Calculations on ZrIr [Pm-3m] with HSE06 hybrid DFT yield a spin moment of Ir of 0.38 μB. With vdW-DF-cx, we obtain for IrHo [Pm-3m, cubic] (remark: 4f moments left out) a spin moment of Ir of 0.00 μB.